Within SevenNet-0 (machine-learned potential), the (001) surface of Pd4YSb2 (P42/mnm) (slab thickness = 8.6 Å) is found to have a surface energy of 0.9 J m-2.

The (110) surface of SnPd8Sb2 (C2/m) (slab thickness = 7.8 Å) was studied in r2SCAN, where its surface energy equals 1.3 J m-2.

The (010) surface of AlCu5Pt6 (Cmmm) (slab thickness = 5.9 Å) was studied in LDA (remark: doubtful: it includes the strain energy of another functional's geometry), where its surface energy equals 2.5 J m-2.

The (110) surface of Y5Ru4Ni (P4/mmm) (9.5 Å film) was studied in optB86b-vdW (remark: doubtful: it includes the strain energy of another functional's geometry), where its surface energy equals 1.8 J m-2.

Within MACE-MPA-0 (machine-learned potential), the (101) surface of Ir2V (I41/amd) (slab thickness = 11.2 Å) is found to have a surface energy of 3.0 J m-2.

The (100) surface of ordered CdS0.2Se0.8 (I-4) (slab thickness = 19.1 Å) was studied in vdW-DF2 (remark: doubtful: it includes the strain energy of another functional's geometry), where its surface energy equals 0.7 J m-2.

The (100) surface of Al3Ca2 (Fdd2) (slab thickness = 5.1 Å) was studied in r2SCAN, where its surface energy equals 0.9 J m-2.

Within MACE-MPA-0 (machine-learned potential), the (11-20) surface of BiSrO3 (R-3) (slab thickness = 6.1 Å) is found to have a surface energy of 0.5 J m-2.

The (010) surface of Cu5Sb (C2/m) (slab thickness = 3.7 Å) was studied in SevenNet-0 (machine-learned potential), where its surface energy equals 1.0 J m-2.

The (11-20) surface of δ-Al3Pd2 (slab thickness = 8.4 Å) was studied in r2SCAN, where its surface energy equals 1.5 J m-2.

Within PBEsol, the (010) surface of Ga2Si2O7 (P21/c) (slab thickness = 9.4 Å) is found to have a surface energy of 1.1 J m-2.

Within r2SCAN, the (10-10) surface of Al3RhNb2 (P63/mmc) (slab thickness = 9.0 Å) is found to have a surface energy of 2.0 J m-2.